Computed values

Q: What does r²SCAN give for the (110) surface of NiSi in Pmmn (11.0 Å film)?
A: The average DOS within approximately ±0.2 eV of the Fermi level is 0.211 states/eV per atom.

Task: estimate the PBEsol result for VWSi₄ in Cmmm.
Answer: average DOS within approximately ±0.2 eV of the Fermi level 0.327 states/eV per atom

Task: estimate the LDA result for Ni2GeSi in Pmm2.
Answer: average DOS within approximately ±0.2 eV of the Fermi level 0.291 states/eV per atom, Fermi-surface average of vF 6.051 10⁵ m/s, polycrystalline shear modulus in the Voigt-Reuss-Hill approximation 47.74 GPa, VRH-averaged elastic modulus E 131.8 GPa, isotropic Poisson ratio (VRH) 0.381 and longitudinal sound velocity vl (polycrystalline) 5.652 km s⁻¹

Task: estimate the WC result for the (001) surface of IrGe in Pnma (12.5 Å film) (remark: doubtful: the average over energy may be far from the value at the Fermi level itself, and can even change the other way).
Answer: average DOS within approximately ±0.2 eV of the Fermi level 0.408 states/eV per atom